Computed values

We ran HSE06 on r2SCAN geometries on an O atom (bonded to 1 In, 1 Ga and 1 Zn; 3.14 Å from the defect) at interstitial H (charge +1; as a hydroxyl; nearest metals Ga at 2.3 Å, In at 2.7 Å, In at 2.8 Å, Ga at 2.8 Å and In at 3.0 Å) in am-InGaZnO$_{4}$ (remark: such values missed their lab check; a learned potential made the glass) and found that its quadrupole coupling C_Q of ¹⁷O is 4.64 MHz.